Calculated properties

* ordered AlSb₀.₇₅As₀.₂₅ (P4̄3m, #215), Al-site Hf, ordered compound, μi set to the pure elements: rev-vdW-DF2 with HSE06 band edges (remark: not checked against measurements) formation energy with Fermi level in mid gap 1.30 eV, most stable charge with Fermi level in mid gap 1 e
* bare (110) face of rutile TiO₂, reaction TiCl4 → TiCl3* + Cl* (dissociative adsorption), 1.15 nm² supercell: r²SCAN+rVV10 (remark: not checked against measurements; sensitive to the slab's thickness) adsorption energy before reaction (negative if bound) -0.77 eV, reaction energy (from the separated reactants to the product) -1.85 eV, reaction energy (from the separated reactants to the product, at the best site found) -2.67 eV
* free-standing rutile (P42/mnm) GeO₂(101) slab with 6 cation layers, 2×1 surface unit cell, area 46 Å², HF adsorbed on both sides, 5 on each: r²SCAN+rVV10 (remark: not checked against measurements) surface stress along the cell's 8.81 Å edge (positive if tensile) -1.44 N/m, surface stress perpendicular to the cell's 8.81 Å edge (positive if tensile) -1.53 N/m, magnitude of the shear surface stress along the cell's 8.81 Å edge 0.34 N/m
* Si0.5Ge0.5(100)-(2×1), with one H on each dimer atom, then modified (H replaced by Cl: 4.9 per nm²), recoil ejection of GeCl from the surface, kick along the outward normal to the group GeCl as a whole, which has 2 Ge-Ge and 1 Ge-Si bonds to the surface and whose Ge lies 2.06 Å below the highest atom, 1.22 nm² cell at 0 K, one trajectory after a recoil of 7.038 eV: r²SCAN molecular dynamics force pulling the GeCl back (at 176.79 fs) 0.74 eV/Å, force pulling the GeCl back (at 227.39 fs) 0.28 eV/Å
* (0001) surface of β-Si₃N₄ bearing 6.0 NH₂ and 6.0 NH per square nanometer, band of the antisymmetric Si-N stretch of NH bonded to two Si (one mode per cell) at the reacting site before the step Ru(chd)(CO)3 → Ru(chd)(CO)2* + CO (chd = 1,3-cyclohexadiene), 1.5 nm² surface cell: DFT-PBEsol (remark: not checked against measurements; less sure, as it couples to atoms that were held; rough, from few k-points) infrared intensity (per cell, summed over both in-plane directions) 430 km/mol
* non-crystalline SiOCN with 11 atom % H (represented by Si₄₀O₄₀N₁₈C₁₀H₁₄), reaction Si-O + HBr → Si-Br + H-O of one molecule with one Si-O bond, for cleavage of one 1.63 Å bond selected for a low transition-state energy, where the attacked Si has 4 O neighbors and the departing O has 2 Si neighbors, with an Si–O–Si angle of 144°: r²SCAN+rVV10 (remark: barely checked against measurements; the glass is a bond-switching model; probably about 0.2 eV too low, to judge by coupled cluster on molecules) transition-state energy (relative to the free gas and the empty glass) 0.29 eV, activation barrier (from the molecule's lowest state beside the bond) 0.89 eV
* hafnium boride HfB₂ (P6/mmm, #191), Oᵢ diffusion, direction of minimum diffusivity, lying in the (001) plane: PBEsol + harmonic transition-state theory on rescaled r²SCAN geometries and vibrations (remark: not checked against measurements; most of the impurity would be trapped at vacancies, so a measured diffusivity would be lower) log10 of the diffusivity in m²/s (100 °C) -19.9, log10 of the diffusivity in m²/s (400 °C) -14.0, log10 of the diffusivity in m²/s (800 °C) -11.3, activation energy of diffusion (Arrhenius slope at 400 °C) 0.98 eV, log10 of the diffusion prefactor D0 in m²/s (400 °C) -6.7
* rock salt ZnO with Li on 16.7% of the cation sites and Ga on 16.7% of the cation sites, stress-free, one quasi-random Zn32Li8Ga8O48 cell: DFT-r2SCAN (remark: the same calculation in HSE06 missed its lab check) calculated band gap (counting any defect levels) 1.88 eV
* ordered Ga₀.₁₂₅Al₀.₈₇₅N (Cm, #8), Ga-site Nb, ordered phase of the alloy: DD-RSH-CAM distance from the Nb atom to its nearest neighbour, N (charge -1) 2.08 Å, displacement of the Nb atom from the lattice site (charge -1) 0.18 Å
* the gas-phase protolysis Si(CH3)4 + N2H4 → Si(CH3)3(NHNH2) + CH4: transition-state theory with Eckart tunneling on ωB97M-V//ωB97X-D3(BJ) (remark: this method missed its lab check on rates) log10 of the rate constant in cm³ molecule⁻¹ s⁻¹ (100 °C, high-pressure limit) -43.0, log10 of the rate constant in cm³ molecule⁻¹ s⁻¹ (200 °C, high-pressure limit) -36.8, log10 of the rate constant in cm³ molecule⁻¹ s⁻¹ (300 °C, high-pressure limit) -32.7, log10 of the rate constant in cm³ molecule⁻¹ s⁻¹ (400 °C, high-pressure limit) -29.8
* Ta diffusion along the coincidence interface of Ru(0001) with Si-terminated 3C-SiC(111), coincidence-site match of 4:3 surface cells, θ = 30°, SiC strain 1.4%, 1.4%: DFT-r2SCAN (remark: this method missed its lab check; an idealized interface) activation energy including any defect formation (along [2-1-10]) 4.74 eV, activation energy including any defect formation (along [01-10]) 4.74 eV, activation energy in the easiest direction minus the bulk's -0.35 eV, activation energy in the easiest direction minus the bulk's, plus the segregation energy -1.26 eV
* gaseous Zr(OMe)3(NHMe2), name: (dimethylamine)trimethoxozirconium: ωB97M-V//ωB97X-D3(BJ) (remark: not checked against measurements; the ion is at best metastable) adiabatic electron affinity -0.11 eV
* w-GaN:Cr with Cr at 4.17% of cation sites, stress-free, Ga₄₆Cr₂N₄₈ SQS supercell, one configuration: DFT-HSE06 (remark: not checked against measurements) electromechanical coupling kt² 2.0 %
* rock salt ZnO with Li on 8.33% of the cation sites and Y on 8.33% of the cation sites, stress-free, one quasi-random Zn40Li4Y4O48 cell: r²SCAN+rVV10 effective coordination number of Zn 5.8, mean bond length of Zn 2.131 Å, effective coordination number of Y 5.9, mean bond length of Y 2.226 Å, effective coordination number of Li 5.2, mean bond length of Li 2.155 Å
* antiparallel MgBr₂-on-HfSe₂ bilayer along the AbC AcB → AbC BaC sliding path, stacking sequence read from the bottom up, capital letters denote anions, lattice-matched by strain: optB86b-vdW (remark: not checked against measurements; sensitive to the choice of valence shells) interlayer binding energy (in AbC AcB stacking) 18.30 meV/Å², sliding barrier (out of AbC AcB stacking) 15.95 meV per unit cell, sliding barrier per area (out of AbC AcB stacking) 1.301 meV/Å², sliding barrier (out of AbC BaC stacking) 8.13 meV per unit cell, peak interlayer shear stress (out of AbC AcB stacking) 277 MPa
* Ge(111) with one H on each top Ge atom, etch step (*Ge)GeI3 + I(g) → *Ge• + GeI4(g) (I• breaking the last Ge-Ge back bond), 1.25 nm² supercell: RPBE//r²SCAN+rVV10 (remark: r2SCAN+rVV10 missed its lab check on barriers; a barrierless path may exist; other bonds change too; semilocal DFT tends to lower or remove radicals' barriers) activation barrier (from the adsorbed state) 0.70 eV, overall barrier (largest rise from any state to a later one, desorption included) 0.70 eV
* aluminum nitride AlN, Hf-S pair (Hf_{Al}–S_{N}), charge +1, spin 1/2, about Cs symmetry, nucleus: Hf with 4 N at 2.03 to 2.40 Å and 1 S at 2.41 Å, part of the defect and with the most spin: DD-PBE0 on HSE06 geometries net spin on the atom (in its Voronoi cell) 0.506 electrons
* Pd in place of one Ru atom 0.8 Å below the stepped Ru(10-15) surface: BEEF-vdW on rescaled rev-vdW-DF2 geometries (remark: the same calculation in rev-vdW-DF2 missed its lab check on pure metals) substitution energy (Pd taken from solid Pd, Ru returned to solid Ru) -0.10 eV, segregation energy (from the like site 3.9 Å deep, negative if this site is favored) -0.65 eV
* the reaction HCOOH* → CHOH* + O* on Rh(100): RPBE//rev-vdW-DF2 (remark: not checked against measurements) reaction energy (each species adsorbed separately) 0.35 eV
* bare α-Al2O3(0001), reaction WCl5 → WCl4* + Cl* (dissociative adsorption), cell area 1.37 nm²: r²SCAN+rVV10 W-O distance at the transition state (a bond that the reaction forms) 2.10 Å, Cl-Al distance at the transition state (a bond that the reaction forms) 2.11 Å, W-Cl distance at the transition state (a bond that the reaction breaks) 3.23 Å
* amorphous In2O3, In atom (neighbours O at 2.12, 2.14, 2.18, 2.21, 2.22 and 2.29 Å; nearest metal In at 3.00 Å; 4.63 Å from the defect) at an O vacancy with one H 3.3 Å away (charge 0; as H on metal; the missing O was bonded to 3 In; the metals nearest to the vacant site are In at 1.6 Å, In at 2.1 Å, In at 2.4 Å, In at 3.1 Å and In at 3.8 Å): DFT-r2SCAN (remark: not checked against measurements; a learned potential made the glass; this method's Ga and In couplings were 30 to 70% too small in two measured radicals; the isotropic part lacks core polarization; this form is never the stable one in HSE06) isotropic ¹¹⁵In hyperfine coupling 93.0 MHz, principal ¹¹⁵In hyperfine value (smallest in size) 89.0 MHz, principal ¹¹⁵In hyperfine value (middle in size) 89.0 MHz, principal ¹¹⁵In hyperfine value (largest in size) 102 MHz
* gas-phase dissociative electron attachment e⁻ + Sc(NMe2)2(OH) → Sc(NMe2)2 + OH⁻: ωB97M-V//ωB97X-D3(BJ) (remark: not checked against measurements) thermochemical threshold energy at 0 K 3.89 eV
* isolated Ag adatom on Ir(100): transition-state theory on PBEsol with r²SCAN+rVV10's prefactor (remark: the same calculation in r2SCAN+rVV10 missed its lab check on barriers) rate per path of hopping in the easiest direction (25 °C) 2000 s⁻¹, rate per path of hopping in the easiest direction (100 °C) 130000 s⁻¹, rate per path of hopping in the easiest direction (250 °C) 1.6e+07 s⁻¹, rate per path of hopping in the easiest direction (400 °C) 2.3e+08 s⁻¹
* amorphous oxide of Ga and Zn in the atomic ratio 5:1, O atom (bonded to 2 Ga and 1 Zn; 2.96 Å from the defect) at an O vacancy (charge 0; the missing O was bonded to 3 Ga; nearest metals Ga at 1.6 Å, Ga at 1.6 Å, Ga at 2.9 Å, Zn at 3.7 Å and Ga at 3.7 Å): LAK on r²SCAN geometries (remark: such values missed their lab check; a learned potential made the glass) quadrupole coupling C_Q of ¹⁷O 4.75 MHz
* RhSi (Pnma), P migration by the interstitial mechanism, at rest P takes a site of Si and pushes that atom out, in the slowest direction, along [100]: PBEsol + harmonic transition-state theory on rescaled r²SCAN geometries and vibrations (remark: not checked against measurements; the lowest interstitial has a host atom off its site, which may take a high barrier to reach; in the undisturbed crystal it would dissolve less, bind to vacancies more strongly and perhaps move faster; one saddle of the network is mostly a move of host atoms, with an assumed prefactor; one hop wasn't confirmed by a DFT saddle, so a barrier may be higher; most of the impurity would be trapped at vacancies, so a measured diffusivity would be lower; reaching this path from the most stable site may cost more) log10 of the diffusivity in m²/s (100 °C) -23.6, log10 of the diffusivity in m²/s (400 °C) -16.3, log10 of the diffusivity in m²/s (800 °C) -12.8, activation energy of diffusion (Arrhenius slope at 400 °C) 1.23 eV, log10 of the diffusion prefactor D0 in m²/s (400 °C) -7.1
* amorphous oxide of In and Zn in the atomic ratio 1:2, In atom (bonded to 5 O at 2.09 to 2.22 Å), sample 3, generated by quenching, no defect introduced: r²SCAN with semicore states (remark: such values missed their lab check, which had only other elements; a learned potential made the glass) quadrupole coupling C_Q of ¹¹⁵In 123 MHz
* amorphous oxide of In and Ga in the atomic ratio 2:1, O atom (bonded to 2 In and 1 Ga; 3.52 Å from the defect) at an O vacancy holding one H (charge +1; as H on metal; the missing O was bonded to 4 In; nearest metals In at 2.1 Å, In at 2.1 Å, In at 2.4 Å, In at 2.5 Å and Ga at 3.4 Å): HSE06 on r²SCAN geometries (remark: such values missed their lab check; a learned potential made the glass; the sign means little, as η is near 1) quadrupole coupling C_Q of ¹⁷O 3.39 MHz
* pristine Ni(111), ordered monolayer of the phosphonic acid C18H39O3P (R-PO(OH)2 → RPO3H* + ½ H2, R = octadecyl), 3.21 molecules/nm², 1 per cell: r²SCAN+rVV10 on rev-vdW-DF2 geometries (remark: not checked against measurements; uncertain by about 0.2 μB) change in the ferromagnetic slab's spin moment on coating 0.1 μB per molecule
* titanium nitride TiN (Fm3̄m, #225), ordered Mn-for-Ti substitution (1 per 8 Ti sites), neutral Ti7MnN8 cell of symmetry Fm-3m, in tension along [100], other stresses relaxed: RPBE true tensile stress (at 15% tensile strain) 23.7 GPa, true tensile stress (at 17.5% tensile strain) 23.5 GPa, true tensile stress (at 20% tensile strain) 22.5 GPa
* Zn(C₂H₅)* + PtF₆* → Zn(C₂H₅)F* + PtF₅* on Pt(111): harmonic transition-state theory on optB88-vdW//rev-vdW-DF2 (remark: the same calculation in rev-vdW-DF2 missed its lab check on barriers; the path may rise further; only an estimate, as no saddle converged; further bonds break past the saddle) log10 of the backward rate constant in s⁻¹ (300 °C, per site at unit coverages) 7.1
* amorphous oxide of In and Zn in the atomic ratio 2:1, O atom (bonded to 2 In and 1 Zn; to 3 In and 1 Zn without the defect; 3.73 Å from the defect) at interstitial H (charge +1; as a hydroxyl; nearest metals Zn at 2.5 Å, In at 2.6 Å, In at 2.6 Å, Zn at 2.7 Å and In at 2.8 Å): DFT-r2SCAN (remark: not checked against measurements; a learned potential made the glass; without the cell's charged background, about 0.2 eV higher per unit of positive charge; with the core hole its sign may differ) initial-state O 1s binding-energy shift (relative to its element's mean in the defect-free film) -0.30 eV, initial-state O 1s binding-energy shift (relative to the same atom without the defect) -0.13 eV
* gas-phase ion-pair formation e⁻ + TeCl(NEt2) → Te(NEt2)⁺ + Cl⁻ + e⁻: PBE0-D3(BJ)//ωB97X-D3(BJ) (remark: not checked against measurements; a ground state's spin is unsure) thermochemical threshold energy at 0 K 6.49 eV